Calculated properties

We ran a mean-field microkinetic model on optB88-vdW//rev-vdW-DF2 (worse than guessing on published processes) on thermal ALD of iridium on (111)-oriented iridium by sequential exposure to (C5H5)Ir(cod) and NH$_{3}$ (doses: 10 Pa for 2 s then 100 Pa for 10 s, with 5 s purges, cod: 1,5-cyclooctadiene) (remark: this model missed its lab check; the model has no sink for the precursor's carbon, so any that stays limits growth; no growth of Ir, with solid C favoured; that may be false, as this functional puts deposition too far uphill) and found that its net GPC (Ir, 100 °C) is 0.00 atoms/nm², its net GPC (Ir, 200 °C) is 0.00 atoms/nm², its net GPC (Ir, 300 °C) is 0.00 atoms/nm² and its net GPC (Ir, 400 °C) is 0.00 atoms/nm².